chlorinated monoclinic HfO2(-111), with 2.3 terminal Cl and 6.9 bridging Cl per nm², surface Hf atom (bonded to 5 O and Cl, and to F of the adsorbate; 2.8 Å below the adsorbate-free surface's top heavy atom) beside reacted HF (split into F (on Hf) and H (on Cl)), coverage 0.76 per nm²
functional: HSE06 ΔSCF on r2SCAN+rVV10 geometries
remark: its lab check passed, but had no case like this; other products may be lower; less sure for a transition metal in a compound
EB(Hf 4f7/2) − EB(substrate Hf 4f7/2): 0.12 eV